First-principles data

* amorphous InGaZnO4 cooled from the melt at 3 K/ps, O atom (bonded to 2 In and 2 Zn at 1.88 to 2.43 Å), defect-free, quenched sample 6: r2SCAN with semicore states (remark: such values missed their lab check; a learned potential made the glass) nuclear quadrupole coupling constant C_Q of ¹⁷O 4.18 MHz
* non-crystalline In–Ga–Zn oxide with [In]:[Ga]:[Zn] = 1:4:1, O atom (bonded to 1 In, 1 Ga and 1 Zn at 1.81 to 2.08 Å), defect-free, quenched sample 4: r2SCAN with semicore states (remark: such values missed their lab check; a learned potential made the glass) nuclear quadrupole coupling constant C_Q of ¹⁷O 5.17 MHz
* a-GaZnO (Ga:Zn = 1:1), O atom (bonded to 1 Ga and 3 Zn; 2.62 Å from the defect) at an O vacancy holding one H (charge +1; as H on metal; the missing O was bonded to 1 Ga and 3 Zn; nearest metals Zn at 1.7 Å, Zn at 2.0 Å, Ga at 2.1 Å, Zn at 2.9 Å and Ga at 3.4 Å): LAK on r2SCAN geometries (remark: such values missed their lab check; a learned potential made the glass; the sign means little, as η is near 1) nuclear quadrupole coupling constant C_Q of ¹⁷O -2.31 MHz
* a-InZnO (In:Zn = 2:1), O atom (bonded to 2 In and 1 Zn; to 3 In and 1 Zn without the defect; 1.68 Å from the defect) at interstitial H (charge -1; as a hydroxyl; nearest metals In at 2.4 Å, In at 2.7 Å, In at 2.7 Å, In at 2.8 Å and Zn at 2.8 Å): r2SCAN meta-GGA (remark: such values missed their lab check; a learned potential made the glass; the structure isn't a minimum in HSE06; it may ionize in a larger cell; metals trap two of the electrons, and in HSE06 such forms are almost never as stable as charge +1) nuclear quadrupole coupling constant C_Q of ¹⁷O -2.59 MHz, asymmetry parameter η of the electric field gradient tensor 0.75